Computed values

We ran r2SCAN on UZrN$_{2}$ in R$\bar{3}$m and found that its ρλ is 14.9 10⁻¹⁶ Ω m², its product of bulk resistivity and mean free path along the most favourable axis is 14.9 10⁻¹⁶ Ω m², its ρ × λ (worst-case axis) is 14.9 10⁻¹⁶ Ω m² and its spin polarization P of the electric current (P < 0 for minority spin) is -2 %.
When Na$_{2}$Cu(C$_{3}$H$_{2}$O$_{3}$N$_{3}$)$_{4}$·6H$_{2}$O in P$\bar{1}$ is calculated with r²SCAN+rVV10 (remark: the magnetic order is undecided), the net spin moment is 0.02 μB/atom.
When Nd$_{3}$HoO$_{6}$ in R$\bar{3}$ is calculated with HSE06 (remark: 4f levels left out), the calculated energy gap is 5.47 eV.
When Bi2Te2O5(TeO3)2 in P21/c is calculated with HSE06, the calculated energy gap is 4.09 eV.
We ran HSEsol on Cu$_{8}$Mg$_{4}$Ge$_{4}$SbTe$_{15}$ in Cm and found that its formation energy from the elements is -0.34 eV/atom.
When Hf4GaC2 in Cmcm is calculated with r²SCAN+rVV10, the K$_{0}$ is 179 GPa.
We ran r2SCAN on Sb$_{4}$Te$_{3}$S$_{3}$ in Pmc2$_{1}$ and found that its electronic contribution to the dielectric constant from r2SCAN is 17.89.
We ran r2SCAN on BaCd$_{11}$ in I4$_{1}$/amd and found that its net spin moment is 0.00 μB/atom.
We ran HSE06 on CaAl2Sb2O7 in R32 and found that its formation energy from the elements is -2.37 eV/atom.
We ran r²SCAN+rVV10 on olivine-type Mg$_{2}$SiSe$_{4}$ and found that its formation energy from the elements is -1.08 eV/atom.
When interstitial Al in Mg5ZnN4 in Pmmn is calculated with the study of a defect (r²SCAN, against HSE06's band edges), the ΔH$_{f}$ of the defect at E$_{F}$ = E$_{VBM}$ + E$_{g}$/2 in its most favorable growth limit is 0.83 eV and the ΔE$_{f}$ of the interstitial (E$_{F}$ at mid-gap, μ of the pure element) is -2.00 eV.
We ran r2SCAN on PuIn$_{5}$ in Cmmm and found that its mean atomic volume is 25.5 Å³/atom.
When the Sc$_{Mg}$ defect in wolframite-type MgMoO$_{4}$ is calculated with the study of a defect in HSE06 (with r²SCAN's lattice and size correction), the E$_{C}$ − E$_{D}$ (HSE06) is 0.60 eV and the HSE06 energy separation between the deepest defect level and the nearest band edge is 0.60 eV.
When ScPd$_{5}$Te in P4/mmm is calculated with r2SCAN, the surface energy of the most stable facet and termination is 0.14 J m⁻² and the Φ (lowest-energy face, lowest-energy termination) is 4.57 eV.
We ran HSE06+D3 on PdPS in Pbcn and found that its calculated energy gap is 1.75 eV. In experiments on it, the optical gap is 1.38 eV (single crystal, 298 K, optical transmission).
When infinite-layer CaCuO$_{2}$ is calculated with r²SCAN+U, the mean atomic volume is 11.7 Å³/atom.